Simulation summary

## disodium telluride in Fm-3m
GW (G0W0 from LDA) results
calculated direct gap Eg,dir: 3.269 eV

## ordered RbTa₀.₅Nb₀.₅O₃ in Fm-3m
LDA results
remark: doubtful: it includes the strain energy of another functional's geometry
E_form: -2.90 eV atom⁻¹